Formula  Symmetry  Method  Formation energy from the elements [eV/atom]
MgPd₅Te  P4/mmm, No. 123  DFT-r2SCAN  -0.5